Compound  Symmetry  Theory  Ni-site Vzz [×10²¹ V/m²]  Nickel electric field gradient (EFG) asymmetry parameter  Magnitude of CQ(Ni) [MHz]  Maximum nickel nuclear quadrupole resonance (NQR) frequency [MHz]
IrNiY6  Pmc21, orthorhombic  r²SCAN  6.00  0.49  23.5  12.2